## amorphous InGaZnO4 generated with a cooling rate of 270 K/ps, O atom (neighbours Ga at 1.82 Å (which has 4 O), In at 2.10 Å (5 O), In at 2.45 Å (6 O)), defect-free, quenched sample 4, rearranged to a lower form, 1 eV broadening, energy scale calibrated to ZnO's measured peak
LAK with a full core hole on r2SCAN geometries results
remark: such values missed their lab check; a learned potential made the glass
onset of the O K-edge absorption (where the cross-section reaches 0.25 Mb): 531.17 eV
centroid of the O K-edge absorption (over 528 to 548 eV): 538.29 eV
peak energy of the O K-edge absorption (1st of 3 peaks): 533.3 eV
peak energy of the O K-edge absorption (2nd of 3 peaks): 536.5 eV
peak energy of the O K-edge absorption (3rd of 3 peaks): 538.4 eV